First-principles data

r2SCAN+rVV10 predicts that the TaBiCl$_8$ (1 1 $\bar{1}$) surface [C2/c] has a specific surface energy of 0.15 J m-2.

PBEsol gives the FeMnC (20$\bar{2}$3) surface [P6$_3$mc] (nonmagnetic calculation) a specific surface energy of 3.49 J m-2.

r2SCAN predicts that the Al$_4$CoY (0 2 1) surface [Cmcm] (nonmagnetic calculation) has a specific surface energy of 1.62 J m-2.

r2SCAN gives the (0001) surface of LiMgSc5V2N8 [P3m1] a specific surface energy of 0.77 J m-2.